First-principles data

When a single gas-phase pair of neutral He and Mo atoms (ΔE = E<sub>pair</sub> − ΣE_atom, lowest electronic state identified) is calculated with scalar-relativistic Hartree-Fock (remark: not checked against measurements), the interaction energy at a separation of 2.2 Å is 0.493 eV, the interaction energy at a separation of 2.4 Å is 0.329 eV, the interaction energy at a separation of 2.6 Å is 0.221 eV, the interaction energy at a separation of 2.8 Å is 0.148 eV and the interaction energy at a separation of 3 Å is 0.098 eV. We ran scalar-relativistic r2SCAN on a single gas-phase pair of neutral N and Si atoms (ΔE = E<sub>pair</sub> − ΣE_atom, lowest electronic state identified) (remark: not checked against measurements; the basis may hold a barely bound electron too tightly) and found that its interaction energy at a separation of 0.15 Å is 3888.4 eV. We ran scalar-relativistic r2SCAN on a single gas-phase pair of neutral Mn and Kr atoms (ΔE = E<sub>pair</sub> − ΣE_atom, lowest electronic state identified) (remark: not checked against measurements) and found that its interaction energy at a separation of 0.6 Å is 844.2 eV, its interaction energy at a separation of 0.7 Å is 503.4 eV, its interaction energy at a separation of 0.8 Å is 305.5 eV, its interaction energy at a separation of 0.9 Å is 187.4 eV, its interaction energy at a separation of 1 Å is 118.9 eV and its interaction energy at a separation of 1.1 Å is 77.28 eV. When a single gas-phase pair of neutral Ca and Sb atoms (ΔE = E<sub>pair</sub> − ΣE_atom, lowest electronic state identified) is calculated with scalar-relativistic r2SCAN (remark: not checked against measurements), the interaction energy at a separation of 0.6 Å is 1026.7 eV, the interaction energy at a separation of 0.7 Å is 604.9 eV, the interaction energy at a separation of 0.8 Å is 378.7 eV, the interaction energy at a separation of 0.9 Å is 249.5 eV, the interaction energy at a separation of 1 Å is 170.0 eV and the interaction energy at a separation of 1.1 Å is 116.8 eV. We ran scalar-relativistic LDA on a single gas-phase pair of neutral Te and Tl atoms (ΔE = E<sub>pair</sub> − ΣE_atom, lowest electronic state identified) (remark: not checked against measurements) and found that its interaction energy at a separation of 0.9 Å is 566.6 eV, its interaction energy at a separation of 1 Å is 358.3 eV and its interaction energy at a separation of 1.1 Å is 227.7 eV. When an isolated pair of neutral Al and Ar atoms (lowest electronic state found, relative to the separate atoms) is calculated with scalar-relativistic r2SCAN (remark: not checked against measurements), the interaction energy at a separation of 1.5 Å is 10.96 eV, the interaction energy at a separation of 1.6 Å is 7.523 eV, the interaction energy at a separation of 1.8 Å is 3.687 eV, the interaction energy at a separation of 2 Å is 1.905 eV, the interaction energy at a separation of 2.2 Å is 1.023 eV and the interaction energy at a separation of 2.4 Å is 0.559 eV. When an isolated pair of neutral Rb atoms (lowest electronic state found, relative to the separate atoms) is calculated with scalar-relativistic r2SCAN (remark: not checked against measurements), the interaction energy at a separation of 1.3 Å is 71.70 eV, the interaction energy at a separation of 1.4 Å is 51.83 eV, the interaction energy at a separation of 1.5 Å is 37.55 eV, the interaction energy at a separation of 1.6 Å is 27.38 eV, the interaction energy at a separation of 1.8 Å is 14.68 eV and the interaction energy at a separation of 2 Å is 7.909 eV. When a single gas-phase pair of neutral Te and La atoms (ΔE = E<sub>pair</sub> − ΣE_atom, lowest electronic state identified) is calculated with scalar-relativistic ωB97M-V (remark: not checked against measurements), the interaction energy at a separation of 0.35 Å is 10421.9 eV, the interaction energy at a separation of 0.4 Å is 7235.1 eV, the interaction energy at a separation of 0.45 Å is 5172.9 eV, the interaction energy at a separation of 0.5 Å is 3774.1 eV, the interaction energy at a separation of 0.6 Å is 2066.6 eV and the interaction energy at a separation of 0.7 Å is 1245.3 eV.